Calculated properties

According to a mean-field microkinetic model on r2SCAN+rVV10//rev-vdW-DF2 (worse than guessing on published processes), thermal ALD of ruthenium on a Ru(0001) surface from Ru(hfac)2(CO)2 (hfac = hexafluoroacetylacetonate) followed by CH3CH2OH (doses: 10 Pa for 2 s then 100 Pa for 10 s, with 5 s purges, hfac: hexafluoroacetylacetonate) (remark: this model missed its lab check; the model has no sink for the precursor's carbon, so any that stays limits growth; no growth of Ru, with solid C favoured; that may be false, as this functional puts deposition too far uphill) has a net Ru growth per cycle (100 °C) of 0.00 atoms/nm², a net Ru growth per cycle (200 °C) of 0.00 atoms/nm², a net Ru growth per cycle (300 °C) of 0.00 atoms/nm² and a net Ru growth per cycle (400 °C) of 0.00 atoms/nm².